Task: estimate the DFT-PBEsol result for Lu10PN [P2/m].
Answer: crystal density 10.09 g cm⁻³, ⟨dNN⟩ 2.884 Å, unit cell dimension a 6.065 Å, lattice parameter b 3.441 Å, c lattice constant 14.31 Å and lattice angle β of the conventional cell 98.42 degrees

Task: estimate the DFT (LDA) result for SnMgTe₂ [R3̄m].
Answer: volume 28.4 Å³ per atom

Q: What does DFT-PBEsol give for Zr₅Si [R32]?
A: The min. optical phonon freq. at Γ (imag. as negative) is 80.02 1/cm.

Task: estimate the hybrid DFT (HSE06) result for BaCsAs [P4/nmm].
Answer: computed minimum direct energy gap 1.383 eV

Q: What does DFT-PBEsol give for Nb3Mo2Ru [P4/mmm] (on the lattice of V3Mo2Ru)?
A: The DOS within ~0.2 eV of EF is 0.567 states/eV per atom, the Drude ħω_p (rms average over x, y and z) is 6.889 eV, the Drude ħω_p (ab-plane component) is 7.348 eV, the Drude plasma energy ħω_p along the c axis is 5.864 eV, the orientation-averaged ρλ product is 7.578 10⁻¹⁶ Ω m² and the bulk resistivity × MFP, basal plane is 6.782 10⁻¹⁶ Ω m².

Q: What does hybrid DFT (HSE06) give for Zn₄Hg₃Se₇ [I4̄m2] (on the lattice of Hg3Zn4S7)?
A: The computed Eg is 1.48 eV.

Task: estimate the DFT (r2SCAN) result for PtIrMg₄Si₂ [P6̄m2].
Answer: ΔEf -0.67 eV per atom

Q: What does r2SCAN+rVV10 give for Ac₂O₃ [P3̄m1] (at 12 GPa)?
A: The computed Eg is 4.14 eV.